DFT results

When a shorted capacitor of polar (Pca21) Hf0.5Zr0.5O2 (001) between O-ended IrO2(100) electrodes (8 cation planes thick, ordered alloy, rutile IrO2 strained to fit the film, abrupt single-domain model, polarization counted from cubic fluorite, with 1/2 N added for each outermost cation at its top interface, polarized away from the top interface) is calculated with PBEsol with a finer k-mesh on r²SCAN+rVV10 geometries (remark: not checked against measurements; an electrode reconstructed; the reference film became distorted at an interface; includes any change in the interface's reconstruction), the formation energy with respect to the stoichiometric interface and N₂ at 0 K, without corrections is 1.90 eV per N added.
When a short-circuited TaN(111)/Hf₀.₅Zr₀.₅O₂(001)/TaN(111) capacitor with a polar Pca2_1 film and Ta-terminated electrodes (8 cation planes thick, ordered alloy, rock-salt TaN strained to fit the film, abrupt single-domain model, polarization counted from cubic fluorite, with 1/2 N added for each outermost cation at its top interface, polarized away from the top interface) is calculated with PBEsol with a finer k-mesh on r²SCAN+rVV10 geometries (remark: not checked against measurements; an electrode reconstructed; an electrode reconstructed in the reference capacitor; includes any change in the interface's reconstruction), the formation energy with respect to the stoichiometric interface and N₂ at 0 K, without corrections is -3.92 eV per N added.